Computed values

r2SCAN+rVV10 predicts that a free-standing (110)-cut membrane of rutile-structured GeO2 (P42/mnm) comprising 4 cationic layers (2×1 cell of 36 Å² with 1 (O → 2 Cl) exchanges per face) (remark: not checked against measurements) has a spacing between cation layers 1 and 2 (counted from the surface, mean of both faces) of 3.165 Å and a spacing between cation layers 2 and 3 (counted from the surface, mean of both faces) of 3.121 Å.
r2SCAN+rVV10 gives a T-phase (P42/nmc) Hf0.5Zr0.5O2 (112) film with 8 layers of metal ions and vacuum on both sides (indices for lattice parameters 3.6, 3.6 and 5.2 Å, cation planes alternately Hf and Zr, ε_biaxial = -1.5%, pristine surfaces) (remark: not checked against measurements) a spacing between cation layers 1 and 2 (counted from the surface, mean of both faces) of 1.583 Å, a spacing between cation layers 2 and 3 (counted from the surface, mean of both faces) of 1.970 Å, a spacing between cation layers 3 and 4 (counted from the surface, mean of both faces) of 1.934 Å and a spacing between cation layers 4 and 5 (counted from the surface, mean of both faces) of 1.791 Å.
r2SCAN+rVV10 predicts that a free-standing (101) film of 6 cation layers cut from polar orthorhombic (Pmn21) HfO2 (indexed on a 3.4 × 5.1 × 3.8 Å cell, with 1 H2O taken up on each face per 26 Å² cell, faces named by its polarization as cut) (remark: not checked against measurements; the film left that phase as it relaxed, and what it became depends on the search) has a spacing between cation layers 1 and 2 (counted from the polarization's positive face) of 2.609 Å, a spacing between cation layers 2 and 3 (counted from the polarization's positive face) of 2.601 Å, a spacing between cation layers 3 and 4 (counted from the polarization's positive face) of 2.593 Å, a spacing between cation layers 4 and 5 (counted from the polarization's positive face) of 2.595 Å and a spacing between cation layers 5 and 6 (counted from the polarization's positive face) of 2.581 Å.
r2SCAN+rVV10 predicts that an unsupported c-ZrO2(111) film (P-43m, 5 cation layers) (biaxial ε of -4.5%, bare, symmetry-restricted) (remark: not checked against measurements; keeps its phase only while its symmetry is held) has a spacing between cation layers 1 and 2 (counted from the polarization's positive face) of 3.091 Å, a spacing between cation layers 2 and 3 (counted from the polarization's positive face) of 3.159 Å, a spacing between cation layers 3 and 4 (counted from the polarization's positive face) of 3.161 Å and a spacing between cation layers 4 and 5 (counted from the polarization's positive face) of 3.157 Å.